IrPdSi2 [#26] | DFT (PBEsol) | lowest optical phonon at the zone centre (negative if imaginary): 93.02 cm⁻¹
PdNi2Au3Sn6 [#164] | DFT (PBEsol) | lowest optical phonon at the zone centre (negative if imaginary): 40.88 cm⁻¹
ZnAlAsS [#160] | DFT (PBEsol) | lowest optical phonon at the zone centre (negative if imaginary): 68.76 cm⁻¹
Ti5NiGa4 [#123] | DFT (PBEsol) | lowest optical phonon at the zone centre (negative if imaginary): 66.50 cm⁻¹
Y4HfN5 [#87] | PET-OMAD-S (machine-learned potential) | lowest optical phonon at the zone centre (negative if imaginary): 77.34 cm⁻¹
HfMnIrRh [F-43m] | MACE-MPA-0 (machine-learned potential) | lowest optical phonon at the zone centre (negative if imaginary): 141.1 cm⁻¹
ZrPt2S6 [#12] | rVV10 | lowest optical phonon at the zone centre (negative if imaginary): -50.74 cm⁻¹
Cr2ZnC [R-3m] | MACE-MPA-0 (machine-learned potential) | lowest optical phonon at the zone centre (negative if imaginary): 111.5 cm⁻¹
Hf2ZrIrAu2Al3 [#38] | DFT (PBEsol) | lowest optical phonon at the zone centre (negative if imaginary): 94.99 cm⁻¹
TiWSi4 [#12] | PET-OMat-S (machine-learned potential) | lowest optical phonon at the zone centre (negative if imaginary): 58.11 cm⁻¹
V2NAs [#194] | DFT (PBEsol) | lowest optical phonon at the zone centre (negative if imaginary): 111.4 cm⁻¹
Sr2NiH5 [#107] | DFT (PBEsol) | lowest optical phonon at the zone centre (negative if imaginary): 131.7 cm⁻¹
MnFe5Ni4 [#99] | DFT (PBEsol) | lowest optical phonon at the zone centre (negative if imaginary): 62.06 cm⁻¹
Au2Sn3 [P63/mmc] | PET-MAD-S 1.6 (machine-learned potential) | lowest optical phonon at the zone centre (negative if imaginary): 23.47 cm⁻¹
BaAgSi [P63/mmc] | DFT (PBEsol) | lowest optical phonon at the zone centre (negative if imaginary): 59.89 cm⁻¹
CaRuRhC2 [#119] | DFT (PBEsol) | lowest optical phonon at the zone centre (negative if imaginary): 79.47 cm⁻¹